formula & symmetry & case & functional & remark & net moment [μB/atom] \\
\hline
TiVO$_3$ & P2$_1$/m & (010)-oriented surface, 10.1 Å thick & GGA-PBEsol & doubtful: the cell isn't fully relaxed & 0.0 \\